DFT results

crystal & case & method & remark & ΔE_sol (host + bixbyite Gd₂O₃ → doped host + monoclinic HfO₂) [eV per Gd] \\
\hline
m-Hf₀.₅Zr₀.₅O₂ (-111) slab in vacuum (P21/c, 6 cation layers) & Hf and Zr in alternate planes, with 2 H2O taken up on each face, doped with 2 Gd for Hf and 1 O vacancy per 44 Å² cell, dopants in the second cation layer at the face with the higher vacuum level before doping & PBEsol on r²SCAN+rVV10 geometries & not checked against measurements & 0.411 \\